Calculated properties

We ran HSE06 with spin–orbit coupling on n-type conduction in triclinic Ba2PN3 (P-1, #2) and found that its peak thermoelectric power factor per relaxation time at 300 K is 9.6 ×10¹⁰ W/(m K² s), its peak thermoelectric power factor per relaxation time at 600 K is 26 ×10¹⁰ W/(m K² s) and its peak thermoelectric power factor per relaxation time at 900 K is 47 ×10¹⁰ W/(m K² s). When holes in CaMg3O4 (Cmmm) is calculated with r²SCAN with spin–orbit coupling, the peak thermoelectric power factor per relaxation time at 300 K is 13 ×10¹⁰ W/(m K² s), the peak thermoelectric power factor per relaxation time at 600 K is 37 ×10¹⁰ W/(m K² s) and the peak thermoelectric power factor per relaxation time at 900 K is 56 ×10¹⁰ W/(m K² s). When electrons in LiYS2 (R-3m) is calculated with HSE06 with spin–orbit coupling, the peak thermoelectric power factor per relaxation time at 300 K is 11 ×10¹⁰ W/(m K² s), the peak thermoelectric power factor per relaxation time at 600 K is 31 ×10¹⁰ W/(m K² s) and the peak thermoelectric power factor per relaxation time at 900 K is 56 ×10¹⁰ W/(m K² s). We ran r²SCAN with spin–orbit coupling on n-type conduction in hexagonal Ba(ClO4)2·3H2O (P63/m, #176) and found that its peak thermoelectric power factor per relaxation time at 300 K is 3.1 ×10¹⁰ W/(m K² s), its peak thermoelectric power factor per relaxation time at 600 K is 8.3 ×10¹⁰ W/(m K² s) and its peak thermoelectric power factor per relaxation time at 900 K is 16 ×10¹⁰ W/(m K² s). When n-type conduction in tetragonal thallium indium selenide (I4/mcm, #140) is calculated with r²SCAN with spin–orbit coupling (remark: The undoped crystal's own electrons and holes change the coefficient by 10 μV/K or more up to 10¹⁸ per cm³ at 900 K, and the second set's often at heavier doping and lower temperature too. Those values hang on the gap, and on giving electrons and holes the same relaxation time. r2SCAN usually makes a gap too narrow. HSE06 gives these bands a gap of 0.89 eV), the maximum power factor divided by relaxation time at 300 K with a Seebeck coefficient magnitude of at least 100 μV/K is 3.1 ×10¹⁰ W/(m K² s) and the maximum power factor divided by relaxation time at 600 K with a Seebeck coefficient magnitude of at least 100 μV/K is 12 ×10¹⁰ W/(m K² s). When n-type conduction in rhombohedral GaAl7O12 (R-3, #148) is calculated with HSE06 with spin–orbit coupling, the peak thermoelectric power factor per relaxation time at 300 K is 2.6 ×10¹⁰ W/(m K² s), the peak thermoelectric power factor per relaxation time at 600 K is 7.3 ×10¹⁰ W/(m K² s) and the peak thermoelectric power factor per relaxation time at 900 K is 13 ×10¹⁰ W/(m K² s). When positive charge carriers (holes) in cubic calcium nitride fluoride (Fd-3m, #227) is calculated with r²SCAN with spin–orbit coupling (remark: The holes are so heavy that they may hop rather than move in bands, which the calculation assumes), the peak thermoelectric power factor per relaxation time at 300 K is 27 ×10¹⁰ W/(m K² s), the peak thermoelectric power factor per relaxation time at 600 K is 28 ×10¹⁰ W/(m K² s) and the peak thermoelectric power factor per relaxation time at 900 K is 27 ×10¹⁰ W/(m K² s). When positive charge carriers (holes) in tetragonal disilver sulfate (I-42m, #121) is calculated with r²SCAN with spin–orbit coupling, the peak thermoelectric power factor per relaxation time at 300 K is 4.8 ×10¹⁰ W/(m K² s), the peak thermoelectric power factor per relaxation time at 600 K is 13 ×10¹⁰ W/(m K² s) and the peak thermoelectric power factor per relaxation time at 900 K is 22 ×10¹⁰ W/(m K² s).